First-principles data

- TiHf3Mo2C3 (P3m1): MACE-MPA-0 (machine-learned potential) elastic constant C44 20.00 GPa, Poisson's ratio (Hill average) 0.362
- NiPt (Pm3̄m): r2SCAN (remark: doubtful) mean Fermi velocity 3.238 10⁵ m/s
- SrAg₂Se₂ (R3̄m): SevenNet-0 (machine-learned potential) (remark: without LO-TO splitting) top optical phonon 137 cm⁻¹
- Ni₇Cu (Fm3̄m), on the lattice of Ni7Ag: SCAN density of states within about 0.2 eV of the Fermi level 1.135 states/eV per atom, spin polarisation near the Fermi level -76.84 %, largest spin moment on one atom 0.823 μB
- TiMnRhGe (F-43m), -0.8% biaxial strain in the (001) plane: LDA volume 12.5 Å³ per atom
- MgCd4Se5 (R3m), +1.2% biaxial strain in the (0001) plane: HISS volume 28.4 Å³ per atom
- Bi2Ti4O11 (C2/m), +1% uniaxial strain along [010]: HSE06 (remark: without LO-TO splitting) top optical phonon 917 cm⁻¹
- Cs₂Cu₂Cl₂IBr (Amm2), +3% uniaxial strain along [001]: optPBE-vdW volume 33.1 Å³ per atom
- PtAl7 (P-1): r2SCAN density of states within about 0.2 eV of the Fermi level 0.306 states/eV per atom
- AgPbBr₂Cl (Pm): HSE06 volume 37.2 Å³ per atom
- Y₂PtAl (Amm2): r2SCAN volume 23.4 Å³ per atom
- L12 TiAl₃: WC volume 15.4 Å³ per atom